Calculated properties

When an isolated sheet of Al2TeSe [R3m] (2 monolayers) is calculated with LDA+SOC (remark: doubtful), the ionization energy is 5.26 eV.
We ran optB88-vdW on a (1 1 0)-oriented HfSnS4 surface [Imma] (thickness t = 10.3 Å) and found that its ionization energy is 6.41 eV.
When a (1 1 0)-oriented cubic GaAs surface (thickness t = 16.0 Å) is calculated with PBE, the ionization energy is 4.80 eV. Experiment gives it an ionisation energy of 5.47 eV (single crystal, (110) face, cleaved surface, photoelectric yield spectra).
When a sheet of GeBi2Te4 [R-3m] (2 layers) is calculated with LDA+SOC, the ionization energy is 5.02 eV.
When a (1 0 0)-oriented KLi2PS4 surface [I-42m] (thickness t = 16.3 Å) is calculated with PBEsol, the ionization energy is 5.65 eV.
When an isolated sheet of Hf2ZrSe6 [C2/m] (3 monolayers) is calculated with r2SCAN+D3(BJ)-ATM, the ionization energy is 5.78 eV.
We ran LDA on a (1 1 0)-oriented Al3PN2 surface [Cmc2_1] (thickness t = 15.1 Å) and found that its ionization energy is 5.89 eV.
We ran HSE06@PBE on a (0 1 0)-oriented Cd3ZnSe4 surface [Cm] (thickness t = 6.3 Å) and found that its ionization energy is 6.42 eV.
We ran PBE on an isolated sheet of SiSeS and found that its ionization energy is 6.20 eV.
We ran HSE06@PBE on the (1 0 0) surface of low cristobalite (SiO2) (thickness t = 10.2 Å) and found that its ionization energy is 8.41 eV. As measured, SiO2 (amorphous) has an ionisation energy of 9.4 eV.
When an isolated sheet of SnHgSeTe [R3m] (1-layer) is calculated with PBEsol+D3 (remark: doubtful), the ionization energy is 4.77 eV.
We ran LDA on an isolated sheet of β-CdH2O2 (1-layer) and found that its ionization energy is 4.56 eV.